{"formula": "α-aluminum oxide", "case": "Cl_O center, charge +1", "xc": "PBEsol", "minimum principal value of the onsite force-constant tensor Φii of the chlorine atom [eV/Å²]": 8.9, "intermediate principal on-site spring constant k_mid of chlorine [eV/Å²]": 20.4, "largest eigenvalue of the on-site force-constant matrix of Cl [eV/Å²]": 28.4}
{"formula": "4H-silicon carbide", "sg": "P6_3mc", "case": "Cl_C center, 4H polytype, hexagonal (h) C site, charge +3", "xc": "HSE06", "remark": "from a small supercell, whose images affect the defect strongly", "minimum principal value of the onsite force-constant tensor Φii of the chlorine atom [eV/Å²]": 11.0, "intermediate principal on-site spring constant k_mid of chlorine [eV/Å²]": 11.2, "largest eigenvalue of the on-site force-constant matrix of Cl [eV/Å²]": 11.2}